First-principles data

Calculations on manganese chromite [Fd-3m] with r2SCAN+U yield a highest phonon frequency of 683 cm-1, a mean phonon frequency of 397 cm-1, a Debye temperature of the mean phonon frequency of 761 K, a widest phonon gap of 12 cm-1, a zero point energy of 73.8 meV/atom and an isochoric specific heat at 298 K of 0.572 J/(g K).
With r2SCAN+U, we obtain for Mn2Ge3O8 [C2/m] a highest phonon frequency of 751 cm-1, a highest longitudinal phonon frequency at gamma of 735 cm-1, a mean phonon frequency of 397 cm-1, a Debye temperature of the mean phonon frequency of 761 K, a widest phonon gap of 0 cm-1 and a zero point energy of 73.8 meV/atom.
With r2SCAN meta-GGA, we obtain for Cu2SrBaSe2F2 [P4mm] a highest polar longitudinal frequency of 368 cm-1.
With r2SCAN+U, we obtain for VNbO4 [P2_1/c] a nearest neighbours (Nb–O) of 1.89 Å and a nearest neighbours (V–O) of 1.97 Å.